First-principles data

Within GLLB-SC, Al4Sb3P in P-43m is found to have a hole effective mass (harmonic mean over directions) of 0.244 m_e.

GaAlO3 in R3m was studied in rSCAN, where its hole effective mass (harmonic mean over directions) equals 0.876 m_e.

RbGaH4 in No. 119 was studied in LDA, where its hole effective mass (harmonic mean over directions) equals 0.859 m_e.

Within PBEsol, HfTiSe4 in No. 7 (remark: doubtful: the gap is so narrow that the bands may be inverted) is found to have a hole effective mass (harmonic mean over directions) of 0.793 m_e.